orthorhombic Bi2LiNa5O8 (space group No. 65) by r2SCAN (remark: doubtful: the cell and its end members may not have kept one structure) → E_mix (ref. Li3BiO4 and Na3BiO4, both I4/mmm) 5.406 meV/atom
NaLi2BiO4 (space group Fmmm) by LDA (remark: doubtful: it includes the strain energy of another functional's geometry) → E_mix (ref. Li3BiO4 and Na3BiO4, both I4/mmm) 9.736 meV/atom